Calculated properties

Crystal; Symmetry; Functional; Result
BaY₂Mg₉; R3̄m; r2SCAN; "magnetisation μ_0M 0.016 T; spin polarisation P(E_F) 8 %"
LaCrWO6; P-31c; r2SCAN+U; magnetisation μ_0M 0.29 T